First-principles data

1. adsorbed CH4 on a hydroxylated monoclinic HfO2(-111) slab with 2.3 terminal OH, 2.3 bridging OH and 2.3 H2O per square nanometre, molecularly adsorbed at 0.76 per nm²: rev-vdW-DF2//r²SCAN+rVV10 (remark: not checked against measurements) E_slab+ads − E_slab − E_ads,free -0.17 eV
2. SiFI3 adsorbed on Si-terminated Mo3Si(110): r²SCAN+rVV10//rev-vdW-DF2 (remark: the same calculation in rev-vdW-DF2 missed its lab check; some starts fell apart, so it may be short-lived) chemisorption or physisorption energy (negative if bound) -2.28 eV, formation energy referenced to gas-phase HF, SiH4, HI and H2 -5.60 eV
3. SiCl4 adsorbed on GaAs(100)-(2×2), ending in As-S pairs, molecularly adsorbed at 0.78 per nm²: RPBE-D3//r²SCAN+rVV10 (remark: not checked against measurements) E_slab+ads − E_slab − E_ads,free -0.50 eV
4. SiH3(NiPr2) on the pristine bixbyite Y2O3 (111) surface, molecularly adsorbed at 0.52 per nm²: r²SCAN+rVV10 (remark: not checked against measurements) E_slab+ads − E_slab − E_ads,free -1.79 eV
5. hexafluorobutadiene adsorbed on amorphous SiO2 with 4.1 Si-CH3 per nm², coverage 0.69 per nm², intact: r²SCAN+rVV10 (remark: not checked against measurements; one small patch, and a learned potential made the glass; at best metastable, as a reacted form is lower in r2SCAN+rVV10) E_slab+ads − E_slab − E_ads,free -0.64 eV
6. MeOH adsorbed on diamond(100)-(2×1), with one H on each dimer atom, coverage 0.99 per nm², intact: r²SCAN+rVV10 (remark: not checked against measurements) E_slab+ads − E_slab − E_ads,free -0.22 eV
7. TaCl5 adsorbed on θ-TaN(0001) whose next N layer is fully replaced by NH, molecularly adsorbed at 1.12 per nm²: vdW-DF2 (remark: not checked against measurements; an idealized termination) E_slab+ads − E_slab − E_ads,free -0.80 eV
8. AlMeCl2 adsorbed on hydroxylated α-Al2O3(0001), with 15.3 bridging OH per nm², coverage 0.73 per nm², intact: ωB97M-V//r²SCAN+rVV10 (remark: not checked against measurements; counts from the monomer, though the vapour can be largely dimers) E_slab+ads − E_slab − E_ads,free -2.27 eV
9. CH4/Pt(111): rev-vdW-DF2 (remark: this method missed its lab check) chemisorption or physisorption energy (negative if bound) -0.15 eV
10. C2H2 adsorbed on the Mo/N-terminated (001) surface of β-Mo2N: optB88-vdW//rev-vdW-DF2 (remark: the same calculation in rev-vdW-DF2 missed its lab check) chemisorption or physisorption energy (negative if bound) -2.66 eV, formation energy ΔEf with respect to gaseous CH4 and H2 1.77 eV
11. SiI2 adsorbed on Si-terminated C54-TiSi2(111): r²SCAN+rVV10//rev-vdW-DF2 (remark: the same calculation in rev-vdW-DF2 missed its lab check; some starts fell apart, so it may be short-lived) chemisorption or physisorption energy (negative if bound) -2.44 eV, formation energy E_f with respect to gaseous HI, SiH4 and H2 -2.26 eV
12. NH3 adsorbed on Rh(111) precovered with 4.0 Cl per nm², 1.01 nm² cell: r²SCAN+rVV10//rev-vdW-DF2 (remark: the same calculation in rev-vdW-DF2 missed its lab check on clean surfaces; the slab's lower magnetic state isn't used) chemisorption or physisorption energy (negative if bound) -1.36 eV, ΔE_ads relative to the clean surface (positive = weaker adsorption) -0.10 eV
13. AlMe3 adsorbed on hydroxylated wurtzite ZnO(10-10), with 3.0 terminal OH, 3.0 bridging OH and 3.0 H2O per nm², molecularly adsorbed at 0.75 per nm²: r²SCAN+rVV10 (remark: not checked against measurements; counts from the monomer, though the vapour can be largely dimers; a bond of the surface opens) E_slab+ads − E_slab − E_ads,free -1.63 eV
14. β-phase Si3N4(0001) with 6.0 OH and 6.0 NH per square nanometre and Si2Cl6 adsorbed on it, molecularly adsorbed at 0.67 per nm²: r²SCAN+rVV10 (remark: not checked against measurements; partly dissociated, with a bond stretched by over 18%; the surface is metastable, as it has a lower form; a bond of the surface opens) E_slab+ads − E_slab − E_ads,free -0.92 eV
15. SiMe3Cl adsorbed on Si(100)-(2×1), with one H on each dimer atom, coverage 0.85 per nm², intact: RPA@PBEsol//r²SCAN+rVV10 (remark: not checked against measurements) E_slab+ads − E_slab − E_ads,free -0.23 eV
16. AlHF2 adsorbed on Al-terminated Al3Ti(110): r²SCAN+rVV10//rev-vdW-DF2 (remark: the same calculation in rev-vdW-DF2 missed its lab check) chemisorption or physisorption energy (negative if bound) -2.13 eV, energy of formation from Al(s), HF(g) and H2(g) -4.30 eV
17. SiCl3N(CH3)2(ads) on Si-terminated MoSi2(112), tetragonal phase: r²SCAN+rVV10//rev-vdW-DF2 (remark: the same calculation in rev-vdW-DF2 missed its lab check) chemisorption or physisorption energy (negative if bound) -1.04 eV, E_f vs. CH4(g), NH3(g), SiH4(g), HCl(g) and H2(g) -2.05 eV
18. SiH3(NEt2) adsorbed on Ir(111), with a quarter layer of O in fcc hollows (2×2), molecularly adsorbed at 0.98 per nm²: r²SCAN+rVV10 (remark: not checked against measurements; at best metastable, as a reacted form is lower in r2SCAN+rVV10) E_slab+ads − E_slab − E_ads,free -1.24 eV
19. Sn(NMe2)4 adsorbed on TiN(111), with a full layer of O in the places of the next N, molecularly adsorbed at 1.08 per nm²: rev-vdW-DF2 (remark: not checked against measurements; an idealized termination; a bond of the surface opens) E_slab+ads − E_slab − E_ads,free -1.54 eV
20. adsorbed CH4 on fluorinated bixbyite-phase In2O3(111) with a bridging F density of 3.4 nm⁻², molecularly adsorbed at 0.56 per nm²: rev-vdW-DF2//r²SCAN+rVV10 (remark: not checked against measurements) E_slab+ads − E_slab − E_ads,free -0.23 eV
21. Si2Cl6 adsorbate on a clean InP(110) substrate, molecularly adsorbed at 0.68 per nm²: ωB97M-V//r²SCAN+rVV10 (remark: the same calculation in r2SCAN+rVV10 missed its lab check; at best metastable, as a reacted form is lower in r2SCAN+rVV10) E_slab+ads − E_slab − E_ads,free -1.30 eV
22. surface-bound CH3Cl on PtSi (011) in the b < a < c axis setting, Si-terminated: rev-vdW-DF2 (remark: this method missed its lab check) chemisorption or physisorption energy (negative if bound) -0.33 eV, formation energy E_f with respect to gaseous CH4, HCl and H2 0.51 eV
23. H2O adsorbed on bare In0.5Ga0.5As(110), coverage 0.69 per nm², intact: ωB97M-V//r²SCAN+rVV10 (remark: the same calculation in r2SCAN+rVV10 missed its lab check; the alloy is an ordered stand-in) E_slab+ads − E_slab − E_ads,free -0.88 eV
24. BH2OC(CH3)(CHC(CH3)(O)) adsorbed on Mo(321): rev-vdW-DF2 (remark: this method missed its lab check) chemisorption or physisorption energy (negative if bound) -3.56 eV, formation energy referenced to gas-phase BH3, H2O, CH4 and H2 0.00 eV
25. acetylacetone (enol) adsorbed on hydroxylated hexagonal La2O3(0001), with 10.0 OH per nm², molecularly adsorbed at 0.83 per nm²: ωB97M-V//r²SCAN+rVV10 (remark: not checked against measurements; one of several forms of this termination; the surface is metastable, as it has a lower form; at best metastable, as a reacted form is lower in r2SCAN+rVV10; a bond of the surface opens) E_slab+ads − E_slab − E_ads,free -1.26 eV
26. CH3I on the Ru/Si-terminated CsCl-type RuSi(110) surface: rev-vdW-DF2 (remark: this method missed its lab check) chemisorption or physisorption energy (negative if bound) -0.84 eV, formation energy E_f with respect to gaseous CH4, HI and H2 -0.18 eV
27. Co(acac)2 adsorbed on Si-terminated CoSi2(111) precovered with 4.0 Si per nm², 1.49 nm² cell, acac: acetylacetonate: r²SCAN+rVV10//rev-vdW-DF2 (remark: the same calculation in rev-vdW-DF2 missed its lab check on clean surfaces; may be bound too weakly, as this method favours another spin) chemisorption or physisorption energy (negative if bound) -2.27 eV
28. SiMe3(NMe2) adsorbed on bare monoclinic WO3(001), coverage 0.92 per nm², intact: RPBE-D3//r²SCAN+rVV10 (remark: not checked against measurements) E_slab+ads − E_slab − E_ads,free -0.94 eV
29. HNMe2 adsorbed on bare Si0.5Ge0.5(100), with buckled dimers (p(2×2)), molecularly adsorbed at 0.82 per nm²: ωB97M-V//r²SCAN+rVV10 (remark: the same calculation in r2SCAN+rVV10 missed its lab check; one random arrangement of the alloy) E_slab+ads − E_slab − E_ads,free -2.14 eV
30. hexafluorobutadiene adsorbed on bare AlN(10-10), coverage 1.08 per nm², intact: RPBE-D3//r²SCAN+rVV10 (remark: not checked against measurements; at best metastable, as a reacted form is lower in r2SCAN+rVV10) E_slab+ads − E_slab − E_ads,free -2.35 eV
31. SiMe3(NMe2) adsorbed on bare rutile TiO2(110), molecularly adsorbed at 0.87 per nm²: RPBE-D3//r²SCAN+rVV10 (remark: not checked against measurements; depends on the slab's thickness) E_slab+ads − E_slab − E_ads,free -1.11 eV
32. AlMe2Cl adsorbed on Co(0001), with a full layer of H in fcc hollows, molecularly adsorbed at 1.19 per nm²: vdW-DF2 (remark: not checked against measurements; counts from the monomer, though the vapour can be largely dimers) E_slab+ads − E_slab − E_ads,free -0.46 eV